Computed values

Task: estimate the DD-r2SCAN result for Be on the Si site neighboring vanadium on the Si site in 4H-SiC (charge-state-specific ground-state geometry) (remark: not checked against measurements).
Answer: relaxation volume of the defect with charge -1, electron chemical potential at the VBM 1.0 Å³, relaxation volume in charge state -1 with the Fermi level at the conduction band minimum 0.6 Å³, slope of defect formation energy vs. (001) biaxial tensile strain, charge state -1, Fermi level at VBM -41 meV/%, dE_f/dε for uniaxial stress ∥ [100] (ε > 0 in tension, q = -1, EF = E_VBM, min. over orientations) -36 meV/% and upper limit over orientations of the formation energy vs. tensile strain slope, uniaxial stress along [100], charge -1, Fermi energy at the valence band edge -7 meV/%